When an O vacancy near the interface of monoclinic HfO2(001) on amorphous SiO2 (6.2 Å into the amorphous SiO2 from interface 2, at a site bonded to 2 Si) is calculated with TASK (remark: one site in one model; a metastable level in HSE06; includes a wider rearrangement of the stack; the same calculation in HSE06 missed its lab check), the height of the +1/0 charge-state transition level above the valence band maximum of monoclinic HfO2 is 2.09 eV.